[HSE06] Ca3Pt8In (space group R3m), Sn substituting for In, 1 in 4: density of states within about 0.4 eV of the Fermi energy = 0.401 states/eV per atom
[r2SCAN+rVV10] (100)-oriented tetragonal CsPb2F5 surface (space group I4/mmm), 11.8 Å slab (remark: doubtful: the cell's symmetry or starting geometry may have kept it from a lower structure): ionization energy = 5.20 eV